Relaxed structures from a DFT study of Al on Y's site next to Hf on Y's site in Y2O3 (Ia-3)

They can include metastable forms, forms that only their symmetry keeps from distorting, and reference structures, such as a clean host or a free molecule. Many lattices were held, and may come from another functional. Learned potentials proposed many of the starting structures, and made any amorphous part.

A supercell with the defect (1 Al, 1 Hf, 48 O and 30 Y atoms, charge +1), relaxed in r2SCAN:
80
Lattice="0 10.6089 0 0 0 -10.6089 -10.6089 0 0" pbc="T T T"
Hf -0.026 0.017 -10.595
Y -2.653 2.287 -10.587
Y -7.974 3.023 -10.561
Y -0.004 5.313 -10.606
O -3.807 3.935 -9.579
O -9.118 6.752 -9.577
O -1.477 9.298 -9.619
O -6.791 1.419 -9.544
O -4.251 6.819 -9.262
O -6.419 9.147 -9.327
O -1.001 1.424 -9.229
O -9.575 3.874 -9.19
O -9.323 9.712 -9.167
O -3.945 1.028 -9.132
O -6.68 4.3 -9.106
O -1.382 6.396 -9.129
Y -5.299 2.681 -8.299
Y -10.607 7.979 -8.321
Y -7.631 0.033 -7.974
Y -8.304 5.344 -7.951
Y -2.978 5.312 -7.969
Y -2.292 10.607 -7.946
Y -5.32 7.959 -7.667
Y -10.58 2.652 -7.6
O -1.356 4.254 -6.799
O -6.667 6.361 -6.794
O -3.912 9.537 -6.83
O -9.219 1.041 -6.71
O -6.348 1.51 -6.672
O -4.229 3.804 -6.684
O -9.56 6.831 -6.671
O -0.998 9.133 -6.662
O -3.808 6.681 -6.376
O -6.807 9.239 -6.401
O -1.444 1.357 -6.305
O -9.091 3.918 -6.321
Y -5.27 10.587 -5.356
Y -7.93 2.293 -5.282
Y -2.625 2.985 -5.296
Y -10.589 5.3 -5.28
Y -5.28 5.294 -5.317
Y -7.923 7.613 -5.296
Y -2.636 8.269 -5.313
Y -10.581 10.596 -5.248
O -3.813 1.356 -4.263
O -6.774 3.889 -4.249
O -1.487 6.659 -4.246
O -8.897 9.288 -4.081
O -0.966 3.724 -3.909
O -6.334 6.765 -3.943
O -4.248 9.099 -3.947
O -6.698 0.904 -3.828
O -3.907 4.227 -3.806
O -9.222 6.381 -3.792
O -1.353 9.551 -3.81
O -9.305 1.256 -3.643
Al -8.043 10.55 -3.085
Y -5.297 2.641 -2.997
Y -10.604 7.976 -2.938
Y -7.611 5.293 -2.652
Y -3.01 10.578 -2.654
Y -2.295 5.269 -2.64
Y -5.368 7.975 -2.349
Y -10.555 2.561 -2.216
O -7.025 9.737 -1.762
O -9.221 4.231 -1.491
O -3.947 6.376 -1.536
O -1.359 0.899 -1.385
O -4.234 1.501 -1.392
O -6.339 3.816 -1.375
O -1.066 6.763 -1.388
O -9.898 9.152 -1.195
O -6.841 6.756 -1.071
O -3.943 9.245 -1.061
O -1.469 3.87 -1.032
O -9.356 1.433 -0.626
Y -8.066 8.402 -0.096
Y -5.373 0.072 -0.038
Y -5.315 5.335 -0.016
Y -2.67 7.644 -0.037

A supercell with the defect (1 Al, 1 Hf, 48 O and 30 Y atoms, charge +1), relaxed in HSE06:
80
Lattice="0 10.6089 0 0 0 -10.6089 -10.6089 0 0" pbc="T T T"
Hf -0.025 0.016 -10.596
Y -2.654 2.285 -10.587
Y -7.975 3.025 -10.557
Y -0.004 5.314 -10.605
O -3.81 3.934 -9.577
O -9.124 6.757 -9.577
O -1.474 9.291 -9.61
O -6.787 1.418 -9.545
O -4.251 6.815 -9.259
O -6.418 9.154 -9.323
O -1.012 1.42 -9.227
O -9.573 3.882 -9.187
O -9.318 9.712 -9.169
O -3.943 1.031 -9.137
O -6.682 4.294 -9.107
O -1.383 6.394 -9.13
Y -5.299 2.681 -8.302
Y -10.608 7.978 -8.324
Y -7.625 0.033 -7.974
Y -8.307 5.345 -7.951
Y -2.982 5.31 -7.967
Y -2.289 10.606 -7.947
Y -5.318 7.958 -7.661
Y -10.58 2.654 -7.598
O -1.358 4.251 -6.796
O -6.668 6.361 -6.792
O -3.91 9.537 -6.829
O -9.218 1.044 -6.706
O -6.348 1.507 -6.675
O -4.231 3.806 -6.684
O -9.558 6.827 -6.671
O -1.002 9.136 -6.663
O -3.811 6.681 -6.374
O -6.801 9.237 -6.401
O -1.439 1.36 -6.311
O -9.095 3.918 -6.324
Y -5.267 10.586 -5.358
Y -7.926 2.292 -5.287
Y -2.626 2.986 -5.296
Y -10.59 5.3 -5.279
Y -5.281 5.293 -5.317
Y -7.921 7.608 -5.296
Y -2.635 8.271 -5.313
Y -10.584 10.597 -5.253
O -3.813 1.356 -4.261
O -6.771 3.887 -4.246
O -1.482 6.661 -4.244
O -8.901 9.288 -4.09
O -0.976 3.728 -3.909
O -6.337 6.762 -3.943
O -4.243 9.099 -3.947
O -6.694 0.905 -3.841
O -3.907 4.227 -3.808
O -9.223 6.382 -3.793
O -1.352 9.552 -3.813
O -9.3 1.266 -3.649
Al -8.039 10.55 -3.1
Y -5.295 2.644 -2.998
Y -10.607 7.976 -2.938
Y -7.609 5.293 -2.651
Y -3.014 10.576 -2.654
Y -2.291 5.269 -2.641
Y -5.363 7.969 -2.348
Y -10.555 2.564 -2.209
O -7.028 9.739 -1.769
O -9.22 4.231 -1.488
O -3.945 6.373 -1.53
O -1.361 0.899 -1.381
O -4.235 1.497 -1.392
O -6.343 3.82 -1.375
O -1.068 6.76 -1.388
O -9.898 9.149 -1.19
O -6.836 6.76 -1.073
O -3.946 9.242 -1.063
O -1.464 3.868 -1.033
O -9.371 1.443 -0.614
Y -8.065 8.408 -0.096
Y -5.367 0.073 -0.033
Y -5.316 5.333 -0.014
Y -2.671 7.637 -0.034

A supercell with the defect (1 Al, 1 Hf, 48 O and 30 Y atoms, charge +1), relaxed in PBEsol:
80
Lattice="0 10.6089 0 0 0 -10.6089 -10.6089 0 0" pbc="T T T"
Hf -0.025 0.017 -10.597
Y -2.654 2.282 -10.588
Y -7.973 3.03 -10.558
Y -0.004 5.313 -10.605
O -3.815 3.931 -9.575
O -9.128 6.752 -9.576
O -1.472 9.292 -9.611
O -6.784 1.418 -9.542
O -4.249 6.809 -9.257
O -6.42 9.152 -9.324
O -1.01 1.424 -9.228
O -9.573 3.878 -9.188
O -9.317 9.704 -9.17
O -3.943 1.028 -9.139
O -6.682 4.293 -9.109
O -1.385 6.397 -9.133
Y -5.299 2.68 -8.304
Y 0 7.977 -8.326
Y -7.623 0.031 -7.974
Y -8.311 5.342 -7.95
Y -2.987 5.311 -7.967
Y -2.286 10.606 -7.946
Y -5.317 7.957 -7.657
Y -10.582 2.655 -7.594
O -1.361 4.251 -6.79
O -6.67 6.361 -6.788
O -3.908 9.534 -6.823
O -9.219 1.045 -6.712
O -6.351 1.503 -6.673
O -4.23 3.81 -6.685
O -9.559 6.82 -6.674
O -1.002 9.139 -6.665
O -3.817 6.683 -6.376
O -6.797 9.235 -6.404
O -1.441 1.36 -6.311
O -9.101 3.917 -6.325
Y -5.269 10.586 -5.354
Y -7.929 2.289 -5.287
Y -2.628 2.991 -5.295
Y -10.591 5.3 -5.279
Y -5.283 5.294 -5.317
Y -7.923 7.605 -5.298
Y -2.636 8.276 -5.312
Y -10.586 10.599 -5.255
O -3.819 1.359 -4.261
O -6.77 3.889 -4.247
O -1.48 6.664 -4.241
O -8.911 9.282 -4.095
O -0.98 3.738 -3.905
O -6.338 6.763 -3.941
O -4.242 9.104 -3.946
O -6.696 0.913 -3.834
O -3.908 4.226 -3.811
O -9.221 6.383 -3.8
O -1.355 9.55 -3.816
O -9.311 1.268 -3.657
Al -8.049 10.547 -3.084
Y -5.296 2.643 -3.001
Y -10.607 7.974 -2.946
Y -7.605 5.293 -2.651
Y -3.016 10.578 -2.655
Y -2.289 5.27 -2.641
Y -5.362 7.97 -2.343
Y -10.556 2.568 -2.209
O -7.014 9.724 -1.755
O -9.219 4.232 -1.484
O -3.943 6.376 -1.525
O -1.361 0.906 -1.385
O -4.232 1.493 -1.393
O -6.342 3.823 -1.376
O -1.068 6.762 -1.388
O -9.886 9.153 -1.202
O -6.831 6.754 -1.071
O -3.94 9.242 -1.063
O -1.463 3.871 -1.032
O -9.362 1.445 -0.626
Y -8.063 8.403 -0.092
Y -5.365 0.07 -0.032
Y -5.315 5.332 -0.014
Y -2.671 7.635 -0.034

A supercell with the defect (1 Al, 1 Hf, 48 O and 30 Y atoms, charge +1), relaxed in RPBE:
80
Lattice="0 10.6089 0 0 0 -10.6089 -10.6089 0 0" pbc="T T T"
Hf -0.016 0.019 -10.605
Y -2.655 2.289 -10.588
Y -7.971 3.02 -10.567
Y -0.005 5.312 -10.606
O -3.802 3.937 -9.585
O -9.114 6.744 -9.58
O -1.485 9.297 -9.622
O -6.797 1.415 -9.544
O -4.256 6.824 -9.264
O -6.412 9.137 -9.325
O -0.997 1.44 -9.235
O -9.578 3.861 -9.197
O -9.322 9.71 -9.154
O -3.947 1.023 -9.126
O -6.678 4.3 -9.1
O -1.38 6.391 -9.122
Y -5.3 2.679 -8.298
Y 0.001 7.977 -8.319
Y -7.63 0.032 -7.971
Y -8.305 5.341 -7.951
Y -2.98 5.311 -7.969
Y -2.293 10.608 -7.948
Y -5.321 7.96 -7.667
Y -10.581 2.653 -7.6
O -1.356 4.258 -6.807
O -6.667 6.356 -6.8
O -3.916 9.543 -6.835
O -9.223 1.037 -6.718
O -6.345 1.517 -6.664
O -4.235 3.798 -6.682
O -9.566 6.835 -6.668
O -0.996 9.126 -6.659
O -3.805 6.679 -6.372
O -6.814 9.241 -6.396
O -1.452 1.354 -6.304
O -9.087 3.92 -6.319
Y -5.274 10.587 -5.351
Y -7.934 2.294 -5.28
Y -2.629 2.984 -5.297
Y -10.592 5.3 -5.281
Y -5.283 5.295 -5.317
Y -7.925 7.615 -5.296
Y -2.638 8.27 -5.313
Y -10.584 10.598 -5.249
O -3.807 1.353 -4.269
O -6.784 3.897 -4.253
O -1.495 6.655 -4.251
O -8.895 9.288 -4.08
O -0.965 3.714 -3.917
O -6.331 6.777 -3.945
O -4.253 9.092 -3.948
O -6.695 0.913 -3.807
O -3.911 4.231 -3.8
O -9.226 6.375 -3.788
O -1.353 9.556 -3.803
O -9.318 1.274 -3.654
Al -8.055 10.558 -3.056
Y -5.3 2.642 -2.996
Y -10.605 7.973 -2.943
Y -7.612 5.294 -2.653
Y -3.011 10.579 -2.655
Y -2.298 5.27 -2.64
Y -5.368 7.977 -2.344
Y -10.557 2.568 -2.226
O -7.009 9.741 -1.739
O -9.225 4.236 -1.5
O -3.95 6.372 -1.543
O -1.355 0.905 -1.402
O -4.238 1.507 -1.389
O -6.337 3.809 -1.373
O -1.063 6.772 -1.386
O -9.882 9.144 -1.206
O -6.845 6.751 -1.065
O -3.933 9.247 -1.055
O -1.476 3.876 -1.03
O -9.315 1.409 -0.666
Y -8.06 8.395 -0.089
Y -5.376 0.07 -0.04
Y -5.315 5.333 -0.015
Y -2.671 7.644 -0.036
